Simulation summary

When tetragonal HfO2 is calculated with PBE0, the computed energy band gap is 7.08 eV. As measured, HfO2 (phase not stated) has a band gap of 6.0 eV (gate dielectric).

We ran r²SCAN+SOC on paramontroseite VO2 (space group Pnma) (+5.4% shear strain between [001] and [100]) and found that its computed energy band gap is 0.00 eV. In the lab, unstrained VO2 (monoclinic M1, P21/c) shows a band gap of 0.7 eV (approximate, insulating phase below 68 C).

We ran DFT (LDA) on AuF4Li (space group I4/mcm) and found that its lowest optical-branch frequency at the BZ center (negative for an imaginary mode) is 52.47 cm^-1.

We ran DFT-PBEsol on InLuPd4 (space group F-43m) and found that its formation energy per atom is -0.63 eV per atom.

When AgCaO2 (space group P4/mmm) is calculated with DFT-r2SCAN, the formation energy per atom is -1.63 eV per atom.

We ran DFT-r2SCAN on Cd2O5Zn3 (space group I-4m2) and found that its average volume per atom is 13.4 Å^3/atom.

When AlGa2NP2 (space group P3m1) (biaxially strained by +2% in the (0001) plane) is calculated with DFT-PBEsol (remark: without LO-TO splitting), the highest Γ-point phonon frequency is 673 cm^-1.

When AlAs2Ga (space group P2_1/m) is calculated with DFT-r2SCAN, the formation energy per atom is -0.32 eV per atom.

When CaO4Y2 (space group Cmcm) is calculated with DFT-HSE06, the computed Eg^dir is 4.851 eV.

We ran PET-OMAD-S (machine-learned potential) on Br6CsGeSb (space group P312) and found that its compression modulus is 12 GPa.

When AsAu2InS4 (space group P1) (pressure: 6 GPa) is calculated with DFT-HSE06, the computed energy band gap is 1.01 eV.

We ran PET-OMAD-S (machine-learned potential) on AsW (space group P4/nmm) and found that its average volume per atom is 15.4 Å^3/atom.

We ran DFT-PBEsol on BaCuIrNi (space group R3m) and found that its bulk resistivity at room temperature is 22.9 μΩ-cm.

We ran HSE06+D3(BJ) on S3Sb2 (space group P2_1/c) (biaxially strained by +0.8% in the (010) plane) and found that its computed energy band gap is 2.33 eV. Experimentally, unstrained S3Sb2 (Pnma) has a band gap of 1.7 eV (0 K).

When BaCl6MgTl2 (space group R-3) (fixed SrMgTl2Cl6 cell) is calculated with DFT-PBEsol (remark: without LO-TO splitting), the highest Γ-point phonon frequency is 296 cm^-1.

When NiSbTi (space group P4/nmm) is calculated with DFT (LDA) (remark: without LO-TO splitting), the highest Γ-point phonon frequency is 263 cm^-1.